At the HSE06 level, the (O_i + W_Hf) complex in ordered Hf0.5Zr0.5O2 (Pc) (polar orthorhombic phase, Hf and Zr in alternate (001) planes, charge -1, spin 1/2, about C1 symmetry, nucleus: W with 7 O at 1.85 to 2.24 Å, part of the defect and with the most spin) (remark: transition-metal guests' couplings missed their lab check; the orbital term is left out, and may be large; the isotropic part lacks core polarization; in a test radical the isotropic part was over 25% off the all-electron value) shows an anisotropic ¹⁸³W hyperfine coupling constant b (A∥ = a + 2b) of -34.4 MHz.